Computed values

We ran HSE on Li3OCl (Pm-3m) and found that its computed band gap E_g is 6.43 eV.
We ran HSE on LiBaPO4 (#173) and found that its computed band gap E_g is 6.47 eV.